First-principles data

Ag2NiSn (F-43m) | MACE-MPA-0 (machine-learned potential) | lowest optical phonon at the zone centre (negative if imaginary) 92.41 cm⁻¹